Computed values

| Formula | Case | Theory | Remark | Result |
|---|---|---|---|---|
| Si2H6* → SiH3SiH2* + H* on the Si-terminated tetragonal MoSi2(112) surface with 4.0 PF3/nm² preadsorbed | supercell area of 1.24 nm² | harmonic transition-state theory on RPBE//rev-vdW-DF2 | the layer has a lower arrangement that the search missed; the surface itself rearranges; counts from the reactant's rearranged layer; the top may be too high, as its layer is in a higher form than the reactant's; the search may have missed a lower arrangement of the layer | log10(reaction probability per collision from the gas) at 300 °C, site blocking by the layer ignored -11.7 |
| dissociation of adsorbed H2O into adsorbed OH and H on CO-precovered Ru(0001) (9.8 CO per nm²) | supercell area of 1.02 nm² | harmonic transition-state theory on rev-vdW-DF2 | this method missed its lab check on clean surfaces' barriers; any barrier to entering the layer is left out | log10(reaction probability per collision from the gas) at 300 °C, site blocking by the layer ignored -4.5 |
| Ti(CH3)Cl3* → Ti(CH3)Cl2* + Cl* on Si-terminated C54-TiSi2(111) with 17.6 H/nm² preadsorbed | supercell area of 1.36 nm² | harmonic transition-state theory on optB88-vdW//rev-vdW-DF2 | the same calculation in rev-vdW-DF2 missed its lab check on clean surfaces' barriers; the layer has a lower arrangement that the search missed; the barrier may be far too high, as the path may not begin at the reactant's lowest pose; the saddle has no imaginary mode on a rigid slab; the surface itself rearranges; the search may have missed a lower arrangement of the layer; may include a further rebuilding of the surface; may be too fast, as any rise to the separated fragments isn't counted | log10(reaction probability per collision from the gas) at 300 °C, site blocking by the layer ignored -7.9 |
| HCOOH(ads) → HCOO(ads) + H(ads) on Ir(211) with 1.6 nm⁻² of preadsorbed hexafluoroacetylacetonate | 1.82 nm² cell, hfac: hexafluoroacetylacetonate | harmonic transition-state theory on rev-vdW-DF2 | this method missed its lab check on clean surfaces' barriers; any barrier to entering the layer is left out | log10(reaction probability per collision from the gas) at 300 °C, site blocking by the layer ignored 0.0 |
| elementary step MoO2I2* → MoOI2* + O* on I-covered Mo(321) with 5.4 preadsorbed I atoms per nm² | supercell area of 1.11 nm² | harmonic transition-state theory on rev-vdW-DF2 | this method missed its lab check on clean surfaces' barriers; the barrier may be far too high, as the path may not begin at the reactant's lowest pose; may be too fast, as any rise to the separated fragments isn't counted | log10(reaction probability per collision from the gas) at 300 °C, site blocking by the layer ignored 0.0 |
| the reaction Si3H8* → SiH3SiH2SiH2* + H* on Si-terminated NbSi2(10-12) precovered with 16.3 F per nm² | 1.53 nm² cell | harmonic transition-state theory on optB88-vdW//rev-vdW-DF2 | the same calculation in rev-vdW-DF2 missed its lab check on clean surfaces' barriers; the layer has a lower arrangement that the search missed; the barrier may be far too high, as the path may not begin at the reactant's lowest pose; the surface itself rearranges; counts from the reactant's rearranged layer; the top may be too high, as its layer is in a higher form than the reactant's; may include a further rebuilding of the surface | log10(reaction probability per collision from the gas) at 300 °C, site blocking by the layer ignored -17.5 |
| the reaction Ni(tmeda)Cl2* → Ni(CH3N(CH3)CH2CHN(CH3)CH3)Cl2* + H* on Al/Ni-terminated NiAl(110) precovered with 21.9 Ni per nm² | 1.64 nm² cell, tmeda: tetramethylethylenediamine | harmonic transition-state theory on rev-vdW-DF2 | this method missed its lab check on clean surfaces' barriers; the barrier may be too low, as DFT didn't follow the whole path; may be too fast, as any rise to the separated fragments isn't counted | log10 of the reactive uptake coefficient per gas-surface collision at T = 300 °C 0.0 |
| reaction Ni(tmeda)Cl2* → NiCl2* + tmeda* on Ni/Si-terminated NiSi(111) precovered with 3.9 I per nm² | 1.54 nm² cell, tmeda: tetramethylethylenediamine | harmonic transition-state theory on r2SCAN+rVV10//rev-vdW-DF2 | the same calculation in rev-vdW-DF2 missed its lab check on clean surfaces' barriers; the path may rise further; any barrier to entering the layer is left out; only an estimate, as no saddle converged; may be too fast, as any rise to the separated fragments isn't counted; may be bound too weakly, as this method favours another spin | log10(reaction probability per collision from the gas) at 300 °C, site blocking by the layer ignored 0.0 |
| the reaction AlH(CH3)2* → Al(CH3)2* + H* on Al-terminated θ-CuAl2(001) precovered with 9.6 Cl per nm² | 1.46 nm² cell | harmonic transition-state theory on rev-vdW-DF2 | this method missed its lab check on clean surfaces' barriers; the layer has a lower arrangement that the search missed; the surface itself rearranges; the layer rearranges into a higher form than its reference, and a lower one may exist; may include a further rebuilding of the surface; any barrier to entering the layer is left out | log10(reaction probability per collision from the gas) at 300 °C, site blocking by the layer ignored 0.0 |
| the reaction Rh(C2H4)2(acac)* → Rh(C2H4)(acac)* + C2H4* on Rh(111) precovered with 10.2 Si per nm² | 1.57 nm² cell, acac: acetylacetonate | harmonic transition-state theory on RPBE//rev-vdW-DF2 | no saddle was found on the path; may be too fast, as any rise to the separated fragments isn't counted; further bonds break past the saddle | log10 of the reactive uptake coefficient per gas-surface collision at T = 300 °C 0.0 |
| Si3H8* dissociation into SiH3SiHSiH3* and H* on the Si-terminated (112) surface of tetragonal WSi2 with 14.5 preadsorbed F atoms per nm² | supercell area of 1.24 nm² | harmonic transition-state theory on RPBE//rev-vdW-DF2 | the layer has a lower arrangement that the search missed; the surface itself rearranges; counts from the reactant's rearranged layer; the top may be too high, as its layer is in a higher form than the reactant's; may include a further rebuilding of the surface | log10(reaction probability per collision from the gas) at 300 °C, site blocking by the layer ignored -20.5 |
| reaction HF* → F* + H* on Ru/Si-terminated CsCl-type RuSi(110) precovered with 14.4 F per nm² | supercell area of 0.97 nm² | harmonic transition-state theory on RPBE//rev-vdW-DF2 | the layer has a lower arrangement that the search missed; the surface itself rearranges; counts from the reactant's rearranged layer; the search may have missed a lower arrangement of the layer; may include a further rebuilding of the surface; the layer is metastable | log10(reaction probability per collision from the gas) at 300 °C, site blocking by the layer ignored -17.9 |
| the reaction CoCp(CO)2* → Co(CO)2* + (Cp)* on Co/Si-terminated CoSi(100) precovered with 1.9 (Cp) per nm² | 1.56 nm² cell | harmonic transition-state theory on RPBE//rev-vdW-DF2 | the barrier may be far too high, as the path may not begin at the reactant's lowest pose; may be too fast, as any rise to the separated fragments isn't counted | log10(reaction probability per collision from the gas) at 300 °C, site blocking by the layer ignored -12.9 |
| reaction Ru(dmbd)(CO)3* → Ru(dmbd)(CO)2* + CO* on Al-terminated RuAl(100) precovered with 14.9 Al per nm² | 1.61 nm² cell, dmbd: 2,3-dimethylbutadiene | harmonic transition-state theory on r2SCAN+rVV10//rev-vdW-DF2 | the same calculation in rev-vdW-DF2 missed its lab check on clean surfaces' barriers; the saddle has no imaginary mode on a rigid slab; the surface itself rearranges; the layer is metastable; the saddle is mainly another motion than the bond's breaking; may be too fast, as any rise to the separated fragments isn't counted | log10 of the reactive uptake coefficient per gas-surface collision at T = 300 °C 0.0 |
| dissociation of adsorbed Co(CH2CHCH2)(CO)3 into adsorbed Co(CH2CHCH)(CO)3 and adsorbed H on the Si-terminated (111) surface of CoSi2 precovered with 8.1 H per nm² | supercell area of 1.49 nm² | harmonic transition-state theory on r2SCAN+rVV10//rev-vdW-DF2 | the same calculation in rev-vdW-DF2 missed its lab check on clean surfaces' barriers; the layer has a lower arrangement that the search missed; the barrier may be far too high, as the path may not begin at the reactant's lowest pose; any barrier to entering the layer is left out; may be too fast, as any rise to the separated fragments isn't counted | log10(reaction probability per collision from the gas) at 300 °C, site blocking by the layer ignored -1.2 |
| reaction Ni(CH2CHCH2)(Cp)* → Ni(CH2CHCH2)* + (Cp)* on Ni-terminated δ-Ni2Si(100) (axes b < a < c) precovered with 1.9 CH2CHCH2 per nm² | supercell area of 1.05 nm² | harmonic transition-state theory on optB88-vdW//rev-vdW-DF2 | the same calculation in rev-vdW-DF2 missed its lab check on clean surfaces' barriers; the layer rearranges into a higher form than its reference, and a lower one may exist; may be too fast, as any rise to the separated fragments isn't counted | log10(reaction probability per collision from the gas) at 300 °C, site blocking by the layer ignored 0.0 |